w-aluminum nitride, B_Al-V_Al associate, charge 0, C1 symmetry, atom: the defect's B, with 4 N as neighbours / RPBE at r2SCAN's lattice (remark: the ground state's spin is unsure) / Einstein frequency along the stiffest axis (all other atoms fixed): 710 cm^-1
ZB indium(III) phosphide, Mg_In-P_In associate, charge +1, Cs symmetry, atom: the defect's P, with 4 P as neighbours / r2SCAN meta-GGA (remark: further local modes may be missing) / Einstein frequency along the stiffest axis (all other atoms fixed): 333 cm^-1 / single-atom vibrational frequency along the axis of intermediate stiffness with all other atoms frozen: 319 cm^-1 / Einstein-oscillator wavenumber ν̃_E for one atom vibrating along its axis of smallest force constant in an otherwise rigid lattice: 316 cm^-1
4H-SiC (space group P63mc), As on Si's site next to O on C's site, 4H polytype, charge +1, Cs symmetry, atom: the defect's O, with 3 Si as neighbours / r2SCAN meta-GGA / Einstein frequency along the stiffest axis (all other atoms fixed): 544 cm^-1 / single-atom vibrational frequency along the axis of intermediate stiffness with all other atoms frozen: 524 cm^-1 / Einstein-oscillator wavenumber ν̃_E for one atom vibrating along its axis of smallest force constant in an otherwise rigid lattice: 450 cm^-1
alpha-gallium(III) nitride, S_N-V_Ga associate, charge -1, C1 but nearly Cs symmetry, atom: the defect's S, with 3 Ga as neighbours / r2SCAN meta-GGA / Einstein frequency along the stiffest axis (all other atoms fixed): 369 cm^-1 / single-atom vibrational frequency along the axis of intermediate stiffness with all other atoms frozen: 350 cm^-1 / Einstein-oscillator wavenumber ν̃_E for one atom vibrating along its axis of smallest force constant in an otherwise rigid lattice: 281 cm^-1